DFT results

Compound, Symmetry, System, Functional, Remark, Enthalpy relative to the trigonal prismatic (2H) structure [meV/atom]
NbS2, P-3m1, at 8 GPa, DFT-LDA, doubtful: it includes the strain energy of another functional's geometry, -10.84